Computed values

Calculations on the (110) surface of RuNi4Ga5 [P4/mmm] (6.2 Å film) with r²SCAN+rVV10 yield a surface energy of 1.6 J/m2. Calculations on monoclinic Ca₃Ag₂F₈(100) [P2/m, monoclinic] (6.7 Å film) with HSE06 yield an ionization potential of 7.1 eV. With r2SCAN, we obtain for orthorhombic Sc₂Ru₃In [Cmmm, orthorhombic] a density of states within about 0.2 eV of the Fermi level of 0.883 states/eV per atom. Calculations on monoclinic Rb₂NbBr₂I₄ [C2/m, monoclinic] with r2SCAN yield a volume of 39 Å³/atom. Calculations on a (100) film of RhNi₃ (about 8 Å thick ({0001} on the underlying hexagonal axes), with Pd for the outermost Ni) with PBEsol yield a mean distance to the nearest neighbour of 2.497 Å, a height between the outermost atoms of 6.641 Å and a distance from a replaced site to the nearest atom of the rest of the film of 2.526 Å. Calculations on a Ti-on-Zr substitution (TiZr) (site 2 of 2) in orthorhombic ScHfZr₂ [Pnma, orthorhombic] (1 in 16) with r2SCAN yield a density of states within about 0.4 eV of the Fermi level of 0.937 states/eV per atom. Calculations on a neutral Pt vacancy (VPt) in tetragonal Ca₂PtPd₃Al₄ [P-4m2, tetragonal] (40-atom cell, from the pure elements) with HSE06 (remark: doubtful: it includes the strain energy of another functional's geometry) yield a formation energy of 2.3 eV. Calculations on the (110) surface of MgZn3O4 [Cmcm] (11.0 Å film) with HSE06 yield an electron affinity of 3.2 eV. With r2SCAN, we obtain for the (100) surface of LaRu2GeN [Cmcm] (3.9 Å film) a work function of 3.8 eV. With DD-PBE0, we obtain for an In-on-Ge substitution (InGe) in monoclinic Ba₂GeAs₂ [P2₁/c, monoclinic] (1 in 8) a calculated gap between filled and empty levels of 0.388 eV, a net spin moment of the cell of 1 μB and a largest spin moment on one atom of 0.082 μB. Calculations on trigonal RbCdIrCl₆ [P312, trigonal] with r2SCAN (remark: doubtful) yield a hole mass (harmonic mean over directions) of 2.985 m_e. Calculations on tetragonal CoPt₂Pd [P4/mmm, tetragonal] with PBEsol yield a density of states within about 0.4 eV of the Fermi level of 1.161 states/eV per atom, a spin polarisation near the Fermi level of -23.13 % and a largest spin moment on one atom of 2.012 μB. Calculations on hexagonal LaTaSi₃(11-20) [P6₃/mmc, hexagonal] (12.4 Å film) with optB88-vdW yield a work function of 4.6 eV. With HSE06, we obtain for a Ni-on-Au substitution (Ni_Au) in hexagonal V₄AuC₃ [P6₃/mmc, hexagonal] (25% Ni) a density of states within about 0.4 eV of the Fermi level of 0.393 states/eV per atom. With r2SCAN, we obtain for a neutral Ge vacancy (site 2 of 3) in Si2CGe [Pmm2] (48-atom cell) a mean outward shift of the defect site's first shell of neighbours of -0.352 Å and a largest shift of a host atom of 0.444 Å. Calculations on Si substituting for Ga (site 3 of 4) in InGa4N5 [Cm] (1 in 12) with optB88-vdW (remark: doubtful: it includes the strain energy of another functional's geometry) yield a substitution energy of -0.4 eV. With r2SCAN, we obtain for rhombohedral La₂Sc₃(11-20) [R-3m, rhombohedral] (3.4 Å film) a work function of 2.7 eV. Calculations on tetragonal Mn₄Al₃Zn [I4/mmm, tetragonal] with r2SCAN yield a volume of 14 Å³/atom. With r2SCAN, we obtain for a (010) film of IrRhAl₄ (about 7 Å thick (on the ordered crystal's own axes), with Co for the outermost Al) a calculated band gap of 0.0 eV. Calculations on tetragonal RuZn₄Cd₂ [I4/mmm, tetragonal] with LDA (remark: doubtful: it includes the strain energy of another functional's geometry) yield an energy of mixing from RuZn6 and RuCd6 in the Fm-3m structure of 71.45 meV/atom. With HSE06, we obtain for a neutral S vacancy (site 5 of 7) in TiMo3S7Te [P3m1] (36-atom cell) a density of states within about 0.4 eV of the Fermi level of 0.190 states/eV per atom, a spin polarisation near the Fermi level of 30.46 %, a net spin moment of the cell of 1.875 μB and a largest spin moment on one atom of 0.525 μB. With HSE06, we obtain for rhombohedral CdBi₂PbO₆ [R3, rhombohedral] a lattice constant a of 5.964 Å and a lattice constant c of 15.06 Å. With PBEsol+SOC, we obtain for Heusler GdCu₂In(110) (4.6 Å film) a magnetic moment of 1.8 μB/atom. Calculations on the (10-10) surface of SrNiO3 [P63mc] (4.6 Å film) with PET-OMAD-S+D3(BJ) (machine-learned potential) yield a surface energy of 1.0 J/m2. With r²SCAN+D3(BJ), we obtain for VMoS3Se [Cm] a magnetic moment of 0.2 μB/atom. Calculations on tetragonal disilicon carbide [I4₁/amd, tetragonal] with r2SCAN yield a density of states within about 0.2 eV of the Fermi level of 0.143 states/eV per atom. With PBEsol, we obtain for the (100) surface of BaRhPdSb2 [P4/nmm] (7.0 Å film) a density of states within about 0.2 eV of the Fermi level of 0.817 states/eV per atom. With LDA, we obtain for a Pb-on-Si substitution (PbSi) in stannite-type Cu₂HgSiTe₄ (1 in 4) a calculated gap between filled and empty levels of 0.000 eV. Calculations on a sheet of MgSn4ZnO6 [Cm] (1 layer) with HSE06+D3 yield a cleavage energy of 0.3 J/m2. Calculations on S substituting for F in InCdGaF6 [P312] (1 in 18) with r2SCAN yield a lattice constant a of 5.557 Å, a lattice constant c of 5.465 Å, a mean distance from the doped site to its nearest neighbour of 2.389 Å and a change in volume per atom of -2.913 %. With r2SCAN, we obtain for In substituting for Ge (site 2 of 2) in SnGe2SiSe8 [P2] (1 in 8) a substitution energy of 0.3 eV. With r2SCAN, we obtain for an In-on-Mo substitution (InMo) in rhombohedral SrMoF₆ [R-3, rhombohedral] (1 in 4) a lattice constant a of 6.192 Å, a lattice constant c of 15.25 Å, a mean distance from the doped site to its 6 nearest neighbours of 2.081 Å and a change in volume per atom of 1.366 %.